harmonic transition-state theory on optB88-vdW//rev-vdW-DF2 predicts that SiH* → H* + Si* on Si-precovered Mo(110) (14.3 Si atoms/nm²) (lateral cell area: 1.12 nm²) (remark: the same calculation in rev-vdW-DF2 missed its lab check on clean surfaces' barriers; the surface itself rearranges) has a log10(k<sub>1</sub>/s⁻¹), forward step, T = 200 °C of 10.5, a log10(k<sub>1</sub>/s⁻¹), forward step, T = 300 °C of 10.9 and a log10(k<sub>1</sub>/s⁻¹), forward step, T = 400 °C of 11.2. harmonic transition-state theory on RPBE//rev-vdW-DF2 predicts that cyclo[C(C(CH<sub>2</sub>)(CH<sub>3</sub>))CHCHC(CH<sub>3</sub>)CHCH]* → cyclo[C(C(CH)(CH<sub>3</sub>))CHCHC(CH<sub>3</sub>)CHCH]* + H* on Ru(0001) has a log10(k<sub>1</sub>/s⁻¹), forward step, T = 200 °C of 9.4, a log10(k<sub>1</sub>/s⁻¹), forward step, T = 300 °C of 10.1, a log10(k<sub>1</sub>/s⁻¹), forward step, T = 400 °C of 10.5, a log10 of the reverse rate constant in s⁻¹ at 300 °C, per site at unit coverages of 7.3 and a log10 of the reactive sticking coefficient at 300 °C of -0.3.